Computed values

Crystal; Case; Theory; Remark; Result
the reaction MoI4* → MoI3* + I* on Si-terminated Mo3Si(110) precovered with 7.4 CH3 per nm²; 1.35 nm² cell; r2SCAN+rVV10//rev-vdW-DF2; "the same calculation in rev-vdW-DF2 missed its lab check on clean surfaces' barriers; the layer has a lower arrangement that the search missed; the layer rearranges into a higher form than its reference, and a lower one may exist; only an estimate, as no saddle converged"; activation energy from the adsorbed reactant 0.34 eV
surface reaction Si₂H₆_ads → SiH₃SiH₂_ads + H_ads on Ru(101̄5) with 8.9 × 10¹⁴ cm⁻² of preadsorbed O; supercell area of 1.35 nm²; RPBE//rev-vdW-DF2; "it may split as it lands; the search may have missed a lower arrangement of the layer; the barrier may be too low, as DFT didn't follow the whole path; the top lies below the separated reactants or products"; activation energy from the adsorbed reactant -0.12 eV
reaction Al(Me-amd)* → Al* + Me-amd* on Al-terminated Ni2Al3(10-11); Me-amd: N,N'-dimethylacetamidinate; RPBE//rev-vdW-DF2; -; activation energy from the adsorbed reactant 0.59 eV
reaction Ni(iPr-dad)2* → Ni(CH3CH(CH3)NCHCHNC(CH3)CH3)(iPr-dad)* + H* on Ni/Si-terminated NiSi(111) precovered with 3.9 I per nm²; 1.54 nm² cell, iPr-dad: 1,4-diisopropyl-1,4-diazabutadiene; r2SCAN+rVV10//rev-vdW-DF2; the same calculation in rev-vdW-DF2 missed its lab check on clean surfaces' barriers; activation energy from the adsorbed reactant 0.41 eV
reaction Ti(CH3NCH2)(N(CH3)2)3* → Ti(N(CH3)2)3* + CH3NCH2* on Si/Ti-terminated C54-TiSi2(131) (axes a < b < c); -; rev-vdW-DF2; this method missed its lab check; activation energy from the adsorbed reactant 0.32 eV
the reaction Rh(C2H4)2(acac)* → Rh(C2H4)(acac)* + C2H4* on Rh(211) precovered with 5.6 CH3 per nm²; 1.78 nm² cell, acac: acetylacetonate; rev-vdW-DF2; "this method missed its lab check on clean surfaces' barriers; DFT didn't follow the whole path"; "activation energy from the adsorbed reactant 0.33 eV; E_TS relative to the gas-phase reactant -0.61 eV"
surface reaction SiH₃CH₃_ad → SiH₂CH₃_ad + H_ad on Si-terminated MoSi₂(112) (tetragonal phase) in the presence of 8.1 coadsorbed Cl per nm²; supercell area of 1.24 nm²; r2SCAN+rVV10//rev-vdW-DF2; "the same calculation in rev-vdW-DF2 missed its lab check on clean surfaces' barriers; the surface itself rearranges; the layer has a lower arrangement that the search missed; the layer rearranges into a higher form than its reference, and a lower one may exist; may include a further rebuilding of the surface"; activation energy from the adsorbed reactant 1.60 eV
reaction Ru(acac)(CO)2* → Ru(CO)2* + acac* on Al/Ru-terminated RuAl(110); acac: acetylacetonate; r2SCAN+rVV10//rev-vdW-DF2; "the same calculation in rev-vdW-DF2 missed its lab check; DFT didn't follow the whole path; the slab's lower magnetic state isn't used"; activation energy from the adsorbed reactant 0.80 eV
Hf(NH₃)I₄(a) → HfI₄(a) + NH₃(a), HfN(100), Hf/N termination; -; optB88-vdW//rev-vdW-DF2; "the same calculation in rev-vdW-DF2 missed its lab check; only an estimate, as no saddle converged"; activation energy from the adsorbed reactant 0.92 eV
reaction chd* → cyclo[CH2CHCHCHCHCH]* + H* on Ir(111) precovered with 1.9 (EtCp) per nm²; 1.61 nm² cell, chd: 1,3-cyclohexadiene; optB88-vdW//rev-vdW-DF2; the same calculation in rev-vdW-DF2 missed its lab check on clean surfaces' barriers; activation energy from the adsorbed reactant 0.59 eV
reaction Al(C2H5)(Cp)* → Al(Cp)* + C2H5* on Al/Cu-terminated η2-CuAl(001) (axes b < c < a); -; optB88-vdW//rev-vdW-DF2; the same calculation in rev-vdW-DF2 missed its lab check; activation energy from the adsorbed reactant 0.37 eV
reaction Mo((CH3)3CN)2Cl2* → Mo((CH3)3CN)2Cl* + Cl* on Mo(110) precovered with 5.7 CH3 per nm²; supercell area of 1.75 nm²; r2SCAN+rVV10//rev-vdW-DF2; "the same calculation in rev-vdW-DF2 missed its lab check on clean surfaces' barriers; a ligand has nearly left the adsorbed molecule; the saddle has no imaginary mode on a rigid slab"; activation energy from the adsorbed reactant 0.24 eV
reaction Al(CH3CH(CH2)CH3)2(acac)* → Al(CH3CH(CH2)CH3)2* + acac* on Al/Cu-terminated θ-CuAl2(101); acac: acetylacetonate; optB88-vdW//rev-vdW-DF2; "the same calculation in rev-vdW-DF2 missed its lab check; the top lies below the separated reactants or products"; "activation energy from the adsorbed reactant 0.09 eV; E_TS relative to the gas-phase reactant -1.31 eV"
reaction Al(N(CH3)2)(iPr-amd)* → Al(iPr-amd)* + N(CH3)2* on Al-terminated NiAl(100); iPr-amd: N,N'-diisopropylacetamidinate; r2SCAN+rVV10//rev-vdW-DF2; the same calculation in rev-vdW-DF2 missed its lab check; activation energy from the adsorbed reactant 0.98 eV
the reaction Si3H8* → SiH3SiHSiH3* + H* on Si-terminated MnP-type RhSi(011) (axes b < a < c) precovered with 12.6 Si per nm²; 1.58 nm² cell; rev-vdW-DF2; "this method missed its lab check on clean surfaces' barriers; the search may have missed a lower arrangement of the layer"; "activation energy from the adsorbed reactant 0.24 eV; reverse reaction barrier with respect to separately adsorbed products 1.06 eV; E_TS relative to the gas-phase reactant -0.35 eV"
reaction Hf(CH2)(CH3)Cp2* → Hf(CH3)Cp2* + CH2* on Si-terminated HfSi(210) (axes b < c < a); -; optB88-vdW//rev-vdW-DF2; the same calculation in rev-vdW-DF2 missed its lab check; activation energy from the adsorbed reactant 0.91 eV
CCHCHCCO* fragmentation step giving CCHCHC* + CO* on an Pt(111) slab; -; r2SCAN+rVV10//rev-vdW-DF2; the same calculation in rev-vdW-DF2 missed its lab check; activation energy from the adsorbed reactant 0.59 eV
dissociation of Si₃H₈* into SiH₃SiH₂* and SiH₃* on the Co/Si-terminated CoSi(100) surface precovered with 13.7 Si atoms per nm²; supercell area of 1.17 nm²; r2SCAN+rVV10//rev-vdW-DF2; "the same calculation in rev-vdW-DF2 missed its lab check on clean surfaces' barriers; the slab's lower magnetic state isn't used"; "activation energy from the adsorbed reactant 0.95 eV; reverse reaction barrier with respect to separately adsorbed products 2.23 eV; E_TS relative to the gas-phase reactant 0.40 eV"
CH₂N* → HCN* + H* on the Al-terminated D0₂₃ ZrAl₃(110) surface; -; optB88-vdW//rev-vdW-DF2; the same calculation in rev-vdW-DF2 missed its lab check; activation energy from the adsorbed reactant 1.23 eV
reaction Co(tmeda)Cl2* → Co(CH3N(CH3)CH2CHN(CH3)CH3)Cl2* + H* on Co/Si-terminated CoSi2(110); tmeda: tetramethylethylenediamine; r2SCAN+rVV10//rev-vdW-DF2; "the same calculation in rev-vdW-DF2 missed its lab check; a much lower path may exist; further bonds break past the saddle"; "activation energy from the adsorbed reactant 1.14 eV; E_TS relative to the gas-phase reactant -0.75 eV"
reaction Al(CH₃)₃* → Al(CH₃)₂* + CH₃* on Al/Sc-terminated Al₃Sc(111) precovered with 3.0 (Cp) per nm²; supercell area of 2.03 nm²; RPBE//rev-vdW-DF2; "the surface itself rearranges; may include a further rebuilding of the surface; the reactant is unbound in this method, so this means little"; activation energy from the adsorbed reactant 1.51 eV
elementary step Ni(CH₂CHCH₂)₂* → Ni(CH₂CHCH₂)(CH₂CCH₂)* + H* on δ-phase Ni₂Si(100) in the b < a < c axis setting (Ni termination) with Cl pre-adsorbed at 5.7 per nm²; supercell area of 1.05 nm²; r2SCAN+rVV10//rev-vdW-DF2; "the same calculation in rev-vdW-DF2 missed its lab check on clean surfaces' barriers; the layer rearranges into a higher form than its reference, and a lower one may exist; DFT didn't follow the whole path"; "activation energy from the adsorbed reactant 1.14 eV; E_TS relative to the gas-phase reactant -0.87 eV"
the reaction SiHCl3* → SiHCl2* + Cl* on Si/Ti-terminated Ti5Si3(0001); -; r2SCAN+rVV10//rev-vdW-DF2; "the same calculation in rev-vdW-DF2 missed its lab check; run without spin, with rev-vdW-DF2's change with spin added; the program warned about an electronic state; the saddle has no imaginary mode on a rigid slab; the barrier may be too low, as DFT didn't follow the whole path; it probably has a faster way to split"; activation energy from the adsorbed reactant 0.11 eV
Cl loss from Si₂Cl₆* to give SiCl₂SiCl₃* and Cl* on the Si-terminated (101̄2) facet of NbSi₂ already carrying 13.7 F adatoms per nm²; supercell area of 1.53 nm²; rev-vdW-DF2; "this method missed its lab check on clean surfaces' barriers; the surface itself rearranges; may include a further rebuilding of the surface"; "activation energy from the adsorbed reactant 2.12 eV; E_TS relative to the gas-phase reactant 1.60 eV"